SrCa2LaRh in P4/mmm, tetragonal
functional: r2SCAN meta-GGA
second-order elastic constant C11: 47.6 GPa
second-order elastic constant C12: 15.6 GPa
second-order elastic constant C13: 20.8 GPa
second-order elastic constant C33: 77.6 GPa
second-order elastic constant C44: 17.5 GPa
second-order elastic constant C66: 10.7 GPa